B2 W<sub>0.5</sub>Mo<sub>0.5</sub> (space group Pm-3m) by SevenNet-l3i5 (machine-learned potential) => ΔH<sub>f</sub> -0.04 eV per atom